Computed values

| formula | space group | case | theory | remark | result |
|---|---|---|---|---|---|
| a-In₂O₃ | - | In atom (bonded to 5 O at 2.09 to 2.41 Å), defect-free quenched configuration #2 | r²SCAN | such values missed their lab check, which had only other elements; a learned potential made the glass; the sign means little, as η is near 1 | ¹¹⁵In NMR quadrupolar coupling parameter C_Q 158 MHz; EFG tensor asymmetry 0.92 |
| reaction Mo(CH2CHCH2)Cp(CO)2* → Mo(cyclo[CCHCHCHCH])(CH2CHCH2)(CO)2* + H* on Mo(110) | - | - | r²SCAN+rVV10//rev-vdW-DF2 | this method puts whole depositions too far uphill | energy of reaction with all species adsorbed separately -0.73 eV |
| the reaction Ti(NH2)Br2* → Ti(NH)Br2* + H* on N/Ti-terminated TiN(100) | - | - | RPBE//rev-vdW-DF2 | this method puts whole depositions too far uphill | energy of reaction with all species adsorbed separately 0.32 eV |
| HfSiO4 | I41/amd | N on O's site next to interstitial H, charge 0 | r²SCAN | - | Bader partial charge q on one silicon atom lying 1.9 Å from the defect center 3.16 e; Bader partial charge q on one hafnium atom lying 2.2 Å from the defect center 2.70 e; Bader partial charge q on one hafnium atom lying 2.4 Å from the defect center 2.71 e; Bader partial charge q on one oxygen atom lying 2.5 Å from the defect center -1.48 e; mean QTAIM charge q(O) of 5 atoms 2.6 Å from the centre of the defect -1.49 e; Bader partial charge q on one oxygen atom lying 2.7 Å from the defect center -1.48 e |
| gaseous TiF(OH) | - | name: fluoro(hydroxo)titanium | binary-encounter-Bethe (BEB) theory on Hartree-Fock orbitals with an ωB97M-V threshold | not checked against measurements; Hartree-Fock's electronic state may differ from DFT's | total electron-impact ionization cross section at 8 eV 0.0569 Å²; total electron-impact ionization cross section at 10 eV 0.269 Å²; total electron-impact ionization cross section at 12 eV 0.458 Å²; total electron-impact ionization cross section at 15 eV 0.872 Å²; total electron-impact ionization cross section at 20 eV 1.98 Å²; total electron-impact ionization cross section at 30 eV 3.77 Å² |
| underdense amorphous InGaZnO₄ of density 4.75 g/cm³ | - | O atom (bonded to 3 In and 1 Zn; 3.19 Å from the defect) at interstitial H (charge +1; as a hydroxyl; nearest metals In at 2.8 Å, In at 2.8 Å, Ga at 2.8 Å, In at 2.9 Å and Ga at 2.9 Å) | r²SCAN | not checked against measurements; a learned potential made the glass; without the cell's charged background, about 0.2 eV higher per unit of positive charge; with the core hole its sign may differ | initial-state O 1s binding energy relative to the average for oxygen in the defect-free film 0.24 eV; initial-state O 1s core-level binding energy shift relative to the same atom in the defect-free structure 0.13 eV |
| amorphous indium gallium zinc oxide with an atomic ratio of In:Ga:Zn = 4:1:1 | - | O atom (bonded to 3 In and 1 Zn; 3.89 Å from the defect) at interstitial H (charge -1; as a hydroxyl; nearest metals In at 2.4 Å, In at 2.5 Å, In at 2.8 Å, In at 2.9 Å and In at 2.9 Å) | HSE06 on r²SCAN geometries | such values missed their lab check; a learned potential made the glass; it may ionize in a larger cell; metals trap two of the electrons, and in HSE06 such forms are almost never as stable as charge +1; includes a lasting rearrangement of the glass | NQCC C_Q for ¹⁷O -2.81 MHz |
| short-circuited Al(110)/Hf₀.₅Zr₀.₅O₂(001)/Al(110) capacitor with a polar Pca2_1 film | - | tFE = 8 cation layers, ordered alloy, Al (FCC) strained to match the FE, single domain, abrupt metal/FE interfaces, P = 0 for cubic fluorite | LDA on r²SCAN+rVV10 geometries | not checked against measurements; the electrode is strained by up to 6.9%; an electrode reconstructed | through-thickness electric field in the film (positive along P, negative against it) 1.8 MV/cm |
| a-In-Zn-O (cation ratio In:Zn = 1:5) | - | Zn atom (bonded to 5 O; to 4 O without the defect; 3.92 Å from the defect) at interstitial H (charge -1; as H on metal; nearest metals Zn at 1.6 Å, Zn at 1.9 Å, Zn at 2.4 Å, Zn at 2.4 Å and Zn at 2.9 Å) | HSE06 on r²SCAN geometries | such values missed their lab check; a learned potential made the glass; usually not the lowest form at this charge | ⁶⁷Zn C_Q -19.2 MHz |
| bilayer of WSSe (S-W-Se from the bottom) in AbA CbC stacking | - | anion positions in capital letters, lowest atomic plane first | rev-vdW-DF2 | not checked against measurements | vacuum-aligned VBM (upper-side vacuum) -4.615 eV; conduction band edge Ec relative to the vacuum level on the upper side -3.534 eV |
| zinc-blende ZnS | F-43m | interstitial H, in its lowest form at each charge | HSE06 | it may have changed its form; not checked against measurements | change in defect formation energy at -2% biaxial strain in the (001) plane, most favorable orientation, charge state +1, Fermi level at the VBM 146 meV |
| Ni₃Si | Pm3̄m, no. 221 | bound H–vacancy pair, with the vacancy on the Si site,, H coordinated by 3 Ni, vacancy formation energy included, H referenced to H₂ gas and removed Si to elemental Si | RPBE on rescaled r²SCAN geometries | not checked against measurements | dissolution energy neglecting zero-point vibrations 3.12 eV; energy of dissolution (r2SCAN ZPVE included) 3.18 eV |
| H-terminated Si(111) with one H per top-layer Si atom | - | etch step (*Si)GeHF2 + H2O(g) → *SiH + GeHF2(OH)(g) (H2O breaking the last Ge-Si back bond), 1.15 nm² supercell | transition-state theory on r²SCAN+rVV10 | this method missed its lab check on barriers | log10 r (r in s⁻¹ per free site) from the gas phase at 1 Torr, 25 °C -23.4; log10 r (r in s⁻¹ per free site) from the gas phase at 1 Torr, 250 °C -12.3; log10 r (r in s⁻¹ per free site) from the gas phase at 1 Torr, 600 °C -6.2; log10 of the rate constant (s⁻¹) from the adsorbed state at 25 °C -17.4; log10 of the rate constant (s⁻¹) from the adsorbed state at 250 °C -4.7 |
| gas-phase dissociation SbH2Et → SbH2 + C2H5 | - | - | PBE0-D3(BJ)//ωB97X-D3(BJ) | not checked against measurements | BDE at 0 K 2.20 eV |
| lone Ru adatom at a B step of Ru(0001) whose edge carries Mg in every third site, the step having a triangular microfacet | - | - | transition-state theory on RPBE with PBEsol's prefactor | the same calculation in r2SCAN+rVV10 missed its lab check on barriers; the adatom is metastable, as it's lower once it enters or rearranges the surface; functionals disagree on its spin; the added element's arrangement is assumed | per-path rate constant for interlayer hopping down the step at 25 °C 0.22 s⁻¹; per-path rate constant for interlayer hopping down the step at 100 °C 97 s⁻¹; per-path rate constant for interlayer hopping down the step at 250 °C 98000 s⁻¹; per-path rate constant for interlayer hopping down the step at 400 °C 4.6e+06 s⁻¹ |
| methylated a-SiO₂ slab modeling SiOCH, bearing 2.8 Si-CH₃ groups and 1.4 OH groups per nm² | - | reaction C2H3O2* + H2O → AcOH + OH* at a full inhibitor layer of acetic acid (bound by AcOH + OH* → C2H3O2* + H2O; 0.7 per nm²), cell footprint 1.45 nm², gas pressure set to 10 Pa | transition-state theory on r²SCAN+rVV10 | this method missed its lab check on layers' densities and losses; one patch of a glass that a learned potential made; the slab may have a lower form | log₁₀ of the net reaction rate per surface site (s⁻¹) at 150 °C, side reactions ignored -0.1; log₁₀ of the net reaction rate per surface site (s⁻¹) at 250 °C, side reactions ignored -0.2; log₁₀ of the net reaction rate per surface site (s⁻¹) at 350 °C, side reactions ignored -0.2; log₁₀ of the net reaction rate per surface site (s⁻¹) at 450 °C, side reactions ignored -0.2 |
| ferroelectric orthorhombic HfO₂ | - | H–O complex (Hᵢ–Oᵢ), charge 0, spin 1/2, about C1 symmetry, nucleus: O with 1 H at 0.99 Å and 3 Hf at 2.14 to 2.40 Å, part of the defect, 2.29 Å from the atom with the most spin | r²SCAN on HSE06 geometries | this charge is never the stable one; the electron may be partly the host's own | CQ(¹⁷O) -4.64 MHz; spin-up minus spin-down electron count in the atom's Voronoi cell 0.017 electrons |
| rutile SnO₂ | P4₂/mnm, no. 136 | substitutional C on the Sn site (C(Sn)), charge q = 0, off-site relaxation of C, quasi-interstitial beside the vacant site | PBEsol | - | carbon–oxygen separation for the 6th closest O in the combined coordination environment of C and its unrelaxed site 3.04 Å; radial force constant for the 6th shortest C–O contact (counting O atoms neighbouring C or its unrelaxed site) -0.4 eV/Å² |
| unpassivated CuO(111) surface | - | reaction Cu* + WF6(g) → [1 W in Cu's place, with 4 F adsorbed]* + CuF2(g) at a top Cu atom (originally bonded to 3 O), 1.39 nm² supercell | r²SCAN+rVV10 | not checked against measurements; r2SCAN+rVV10 distorts this crystal's cell | conversion-step reaction energy (negative = exothermic) 0.57 eV |
| a-Si₃N₄ slab terminated by NH₂ (4.3 nm⁻²) and NH (4.3 nm⁻²) | - | reaction N-H* + Ru(PhEt)(Et-chd) → N-Ru(PhEt)(Et-chd·H)* (Ru(PhEt)(Et-chd) = (1-ethyl-1,4-cyclohexadiene)(ethylbenzene)ruthenium), cell footprint 1.16 nm², gas pressure set to 10 Pa | transition-state theory on r²SCAN+rVV10 | this method missed its lab check on sticking probabilities; a lower path may exist; crowded by its periodic images; its edge-sharing tetrahedra may be unusually reactive; one patch of a glass that a learned potential made; the path runs on past a lower product; the product can fall back, so it assumes a further step that takes 1 s; the slab has a lower form; with estimated vibrations | log₁₀ of the net reaction rate per surface site (s⁻¹) at 150 °C, side reactions ignored -23.2; log₁₀ of the net reaction rate per surface site (s⁻¹) at 250 °C, side reactions ignored -21.8; log₁₀ of the net reaction rate per surface site (s⁻¹) at 350 °C, side reactions ignored -20.8; log₁₀ of the net reaction rate per surface site (s⁻¹) at 450 °C, side reactions ignored -20.1 |
| dipolar dissociation (DD) channel e + RhOI₂ → O⁻ + [RhI₂]⁺ + e (gas phase, rearranged cation) | - | - | B2GP-PLYP-D3(BJ)//ωB97X-D3(BJ) | not checked against measurements | Eth (thermochemical, 0 K) 11.57 eV |
| reaction Al(C2H5)(acac)* → Al(acac)* + C2H5* on Al/Ni-terminated NiAl(110) | - | acac: acetylacetonate | r²SCAN+rVV10//rev-vdW-DF2 | the same calculation in rev-vdW-DF2 missed its lab check | intrinsic activation energy of the surface step, from the adsorbed reactant 0.82 eV |
| gas-phase oxidative addition CoCp(CO) + H2 → CoH2Cp(CO) | - | - | ωB97M-V//ωB97X-D3(BJ) | - | κ_Eckart (singlet path, highest TS, 100 °C) 1; κ_Eckart (singlet path, highest TS, 200 °C) 1; κ_Eckart (singlet path, highest TS, 300 °C) 1; κ_Eckart (singlet path, highest TS, 400 °C) 1 |
| free-standing (101) slab of polar orthorhombic (Pca21) Hf₀.₅Zr₀.₅O₂ with 10 cation layers | - | polarization along the c axis, alternating Hf/Zr layers, bare surfaces | r²SCAN+rVV10 | not checked against measurements | mean cation–O bond length for 2-coordinate O on the positively polarized surface 2.01 Å; average Bader charge of 2-fold coordinated O on the positive polar surface -1.25 e; mean cation–O bond length for 3-coordinate O on the positively polarized surface 2.14 Å; average Bader charge of 3-fold coordinated O on the positive polar surface -1.32 e |